Compound & Symmetry & Functional & Lowest q = 0 optical phonon frequency ν_opt (minus sign if imaginary) [cm^-1] \\
\hline
Ti5Ru3 & P4/mmm & PET-MAD-S 1.6 (machine-learned potential) & 81.06 \\
ordered Cd0.2Hg0.8Se0.2Te0.8 & Imm2 & Stillinger-Weber (force field) & 31.16 \\
Ta3TiC3Si & Cm & r2SCAN & 113.6 \\
ZrCoPt2 & I4/mmm & EAM (force field) & 96.33 \\
Ag2SiSe3 & Cmc21 & SevenNet-l3i5 (machine-learned potential) & 21.39 \\
TiNbSi4 & C2/m & PBEsol & 143.7 \\
Sc2Rh4ZnSn & R-3m & PET-OMat-S (machine-learned potential) & 107.4 \\
La2PdAs & Cmcm & MACE-MPA-0 (machine-learned potential) & 36.18 \\
V5Pd7 & C2/m & MEAM (force field) & 74.08 \\
La6C2N & C2/m & PET-OMAD-S (machine-learned potential) & 57.45 \\
TiSnS2Se2 & Imm2 & PET-OMat-S (machine-learned potential) & -77.28 \\
Ni2Zn2Ge & P-3m1 & MACE-MPA-0 (machine-learned potential) & 96.80 \\
Fe2NiAs & I4/mmm & PET-OMat-S (machine-learned potential) & 131.5 \\
Cr2MoVN4 & P-6m2 & PBEsol & 169.1 \\
Zr2TiGe2 & P4/mbm & PBEsol & 113.5 \\
ordered In0.2Ga0.2Al0.6Sb & R3m & PBEsol & 28.45 \\
ordered Ga0.5Al0.5Se0.5S0.5 & P-3m1 & MACE-MPA-0+D3(BJ) (machine-learned potential) & 26.10 \\
Fe3Ir & Pmmn & PET-OMat-S (machine-learned potential) & 82.94 \\
Ti3VC2N2 & C2/m & PBEsol & 193.1 \\
ordered Sc0.4In0.4Ga0.2N & Immm & PBEsol & -79.35 \\
InGaSe3 & Cc & PET-OMAD-S (machine-learned potential) & 40.55 \\
PtPd5 & C2/m & EAM (force field) & 86.41 \\
BaAu3Bi3 & P63/m & PET-MAD-S 1.6 (machine-learned potential) & 15.58 \\
AgZn2Ga & P4/mmm & PBEsol & 88.16 \\